Simulation summary

At the r2SCAN+SOC level, V3P (Pm-3n) shows an electronic density of states near the Fermi level (within about 0.2 eV) of 0.606 states/eV per atom. At the HSE06 hybrid DFT level, orthorhombic AuAgIn$_3$Sn (Pmm2) (at 1.5 GPa) shows a volume per atom of 23.9 Å^3/atom. According to r2SCAN meta-GGA, tetragonal Si$_7$C (I-42m) (at 5 GPa) has a volume per atom of 16.5 Å^3/atom. According to vdW-DF-cx, tetragonal Cs$_2$BiOF$_5$ (I4mm) has a calculated band gap E$_g$ of 1.11 eV.